Computed values

We ran r2SCAN on v_Ta (q = 0) in Ti6TaSiC4 (space group P-6m2, No. 187) (vs. pure elements, 48 atoms/cell) and found that its formation energy E_f is 2.47 eV.
When CaLaPtSi (space group Pm, No. 6) is calculated with HSE06, the density of states N(E) averaged over approximately EF ± 0.4 eV is 0.543 states/eV per atom.
When ordered YTe0.5S0.5 (space group P63/mmc, No. 194) is calculated with PBEsol, the density of states N(E) averaged over approximately EF ± 0.2 eV is 0.261 states/eV per atom, the G_Hill is 47.68 GPa, the Young's modulus E in the Hill approximation is 120.3 GPa, the stiffness matrix element C11 is 125.8 GPa, the stiffness matrix element C12 is 53.05 GPa and the stiffness matrix element C13 is 65.86 GPa.
When MgZrRhNi (space group F-43m, No. 216) is calculated with r2SCAN, the cell parameter a is 6.305 Å.